{"compound": "Cd1 S3 Si1", "space_group": "R3̄", "method": "DFT-PBEsol", "maximum zone-centre phonon frequency ω_max of the modelled cell [cm⁻¹]": 451.3}
{"compound": "Bi1 In1 Se3", "space_group": "P2₁/m", "method": "DFT-HSE06", "maximum zone-centre phonon frequency ω_max of the modelled cell [cm⁻¹]": 201.5}
{"compound": "Fe1 O6 V3", "space_group": "R3", "method": "PET-OMat-S (machine-learned potential)", "remark": "doubtful: the result may have an error that comes from the set-up or the analysis", "maximum zone-centre phonon frequency ω_max of the modelled cell [cm⁻¹]": 803.2}
{"compound": "F1 H1 Mg1", "space_group": "I2₁2₁2₁", "method": "DFT-r2SCAN", "maximum zone-centre phonon frequency ω_max of the modelled cell [cm⁻¹]": 1835}
{"compound": "Al1 As3 In3 P1", "space_group": "Pmm2", "method": "DFT-HSE06", "maximum zone-centre phonon frequency ω_max of the modelled cell [cm⁻¹]": 374.7, "mixing enthalpy with respect to Pmm2 In₃AlP₄ and Pmm2 In₃AlAs₄ [meV atom⁻¹]": 4.033}
{"compound": "CaMnBr4Cl2", "space_group": "C2", "method": "r2SCAN+rVV10", "maximum zone-centre phonon frequency ω_max of the modelled cell [cm⁻¹]": 343.4, "maximum site-projected spin moment [μ_B]": 3.135, "mixing enthalpy with respect to C2 CaMnCl₆ and C2 CaMnBr₆ [meV atom⁻¹]": -6.972}
{"compound": "B3 MgSe", "method": "DFT-PBEsol", "maximum zone-centre phonon frequency ω_max of the modelled cell [cm⁻¹]": 270.7}
{"compound": "LaSc2In3Te6", "space_group": "Cm", "method": "DFT-r2SCAN", "maximum zone-centre phonon frequency ω_max of the modelled cell [cm⁻¹]": 213.6, "mixing enthalpy with respect to R3m ScInTe₂ and R3m LaInTe₂ [meV atom⁻¹]": 11.99}
{"compound": "TiGe", "space_group": "Cmcm", "method": "PET-OMAD-S (machine-learned potential)", "maximum zone-centre phonon frequency ω_max of the modelled cell [cm⁻¹]": 309.8}
{"compound": "Ag2 K1 Rb1 Se2", "space_group": "P4mm", "method": "PET-MAD-S 1.6 (machine-learned potential)", "maximum zone-centre phonon frequency ω_max of the modelled cell [cm⁻¹]": 140.9, "mixing enthalpy with respect to P4/nmm KAgSe and P4/nmm RbAgSe [meV atom⁻¹]": 3.909}
{"compound": "Ba5CaSi2O2", "space_group": "Imm2", "method": "DFT-PBEsol", "maximum zone-centre phonon frequency ω_max of the modelled cell [cm⁻¹]": 322.0}
{"compound": "S2 Zr1", "space_group": "P2₁/c", "method": "DFT-r2SCAN", "maximum zone-centre phonon frequency ω_max of the modelled cell [cm⁻¹]": 395.8}